Computed values

[PBEsol on HSE06 geometries] HfO2/SiO2/(001) Si heterostructure, interstitial H (charge -1; 0.9 Å into the amorphous SiO2 from the Si/SiO2 interface at the channel's upper face; nearest its centre are H at 0.0 Å, Si at 1.5 Å and O at 2.3 Å) in a stack (remark: atoms' shifts narrowly missed their lab check; one small model of the interface): change in initial-state Si 2p binding energy caused by the defect at one atom 3.7 Å from its centre = -0.55 eV, defect-induced Si 2p core-level binding energy shift (initial-state approximation, single atom at 3.8 Å from the defect centre, lower-valued of 2 groups there) = -0.37 eV, defect-induced Si 2p core-level binding energy shift (initial-state approximation, single atom at 3.8 Å from the defect centre, higher-valued of 2 groups there) = -0.13 eV, change in initial-state O 1s binding energy caused by the defect at one atom 3.9 Å from its centre = -0.07 eV, change in initial-state Si 2p binding energy caused by the defect at one atom 3.9 Å from its centre = -0.26 eV, change in initial-state O 1s binding energy caused by the defect at one atom 4.0 Å from its centre = -0.29 eV
[PBEsol on HSE06 geometries] Hf0.5Zr0.5O2/SiO2 on Si(001), Si dangling bond (backed by two Si and one O) (charge +1; 1.0 Å into the Si from the Si/SiO2 interface at the channel's upper face; nearest its centre are Si at 0.0 Å, O at 1.6 Å and Si at 2.3 Å) in a stack (remark: atoms' shifts narrowly missed their lab check; one small model of the interface): change in initial-state Si 2p binding energy caused by the defect at one atom 0.0 Å from its centre = 1.49 eV, change in initial-state O 1s binding energy caused by the defect at one atom 1.6 Å from its centre = 0.85 eV, defect-induced Si 2p core-level binding energy shift (initial-state approximation, single atom at 2.3 Å from the defect centre, lower-valued of 2 groups there) = 0.67 eV, defect-induced Si 2p core-level binding energy shift (initial-state approximation, single atom at 2.3 Å from the defect centre, higher-valued of 2 groups there) = 0.73 eV, change in initial-state Si 2p binding energy caused by the defect at one atom 3.1 Å from its centre = 0.38 eV, change in initial-state Si 2p binding energy caused by the defect at one atom 3.2 Å from its centre = 0.49 eV
[PBEsol on HSE06 geometries] 4H-SiC(11-20) with an overlayer of SiO2, Si dangling bond (backed by three C) (charge +1; 1.1 Å into the 4H-SiC from the interface; nearest its centre are Si at 0.0 Å, C at 1.7 Å and C at 1.8 Å) in a stack (remark: atoms' shifts narrowly missed their lab check; one small model of the interface): change in initial-state Si 2p binding energy caused by the defect at one atom 0.0 Å from its centre = 1.75 eV, change in initial-state C 1s binding energy caused by the defect at one atom 1.7 Å from its centre = 1.18 eV, mean defect-induced chemical shift of the carbon 1s binding energy (initial state, 2 atoms at 1.8 Å from the defect centre) = 1.15 eV, change in initial-state O 1s binding energy caused by the defect at one atom 2.5 Å from its centre = 0.74 eV, change in initial-state Si 2p binding energy caused by the defect at one atom 2.7 Å from its centre = 0.68 eV, change in initial-state Si 2p binding energy caused by the defect at one atom 2.8 Å from its centre = 0.82 eV
[PBEsol on HSE06 geometries] nitrided SiO2 on Si(110), Si dangling bond (backed by three Si, a centre of the Pb family) (charge -1; 0.6 Å into the Si from the interface; nearest its centre are Si at 0.0 Å, Si at 2.3 Å and Si at 2.4 Å) in a stack (remark: atoms' shifts narrowly missed their lab check; one small model of the interface): mean defect-induced chemical shift of the silicon 2p binding energy (initial state, 3 atoms at 3.8 Å from the defect centre) = -0.37 eV, change in initial-state Si 2p binding energy caused by the defect at one atom 3.9 Å from its centre = -0.34 eV, change in initial-state O 1s binding energy caused by the defect at one atom 3.9 Å from its centre = -0.33 eV, defect-induced Si 2p core-level binding energy shift (initial-state approximation, single atom at 4.0 Å from the defect centre, lower-valued of 2 groups there) = -0.37 eV, defect-induced Si 2p core-level binding energy shift (initial-state approximation, single atom at 4.0 Å from the defect centre, higher-valued of 2 groups there) = -0.31 eV, mean defect-induced chemical shift of the oxygen 1s binding energy (initial state, 2 atoms at 4.0 Å from the defect centre) = -0.34 eV
[PBEsol on HSE06 geometries] SiO2 on Si3N4, O vacancy (charge 0; 1.4 Å into the amorphous SiO2 from the interface; nearest its centre are N at 0.1 Å, Si at 1.6 Å and Si at 1.7 Å) in a stack (remark: atoms' shifts narrowly missed their lab check; one small model of the interface; atoms move off their sites): defect-induced Si 2p core-level binding energy shift (initial-state approximation, single atom at 3.1 Å from the defect centre, lower-valued of 2 groups there) = -0.15 eV, defect-induced Si 2p core-level binding energy shift (initial-state approximation, single atom at 3.1 Å from the defect centre, higher-valued of 2 groups there) = 0.92 eV, change in initial-state O 1s binding energy caused by the defect at one atom 3.3 Å from its centre = -0.27 eV, change in initial-state Si 2p binding energy caused by the defect at one atom 3.3 Å from its centre = -0.30 eV, change in initial-state Si 2p binding energy caused by the defect at one atom 3.4 Å from its centre = 0.03 eV
[PBEsol on HSE06 geometries] Si4O5N2 on (001) silicon, interstitial H (charge -1; 7.9 Å into the Si from the interface; nearest its centre are H at 0.0 Å, Si at 1.7 Å and Si at 2.4 Å) in a stack (remark: atoms' shifts narrowly missed their lab check; one small model of the interface): change in initial-state Si 2p binding energy caused by the defect at one atom 1.7 Å from its centre = -0.46 eV, change in initial-state Si 2p binding energy caused by the defect at one atom 2.4 Å from its centre = -0.33 eV, mean defect-induced chemical shift of the silicon 2p binding energy (initial state, 2 atoms at 2.5 Å from the defect centre) = -0.33 eV, mean defect-induced chemical shift of the silicon 2p binding energy (initial state, 2 atoms at 2.6 Å from the defect centre) = -0.47 eV, change in initial-state Si 2p binding energy caused by the defect at one atom 2.7 Å from its centre = -0.44 eV, change in initial-state Si 2p binding energy caused by the defect at one atom 2.8 Å from its centre = -0.26 eV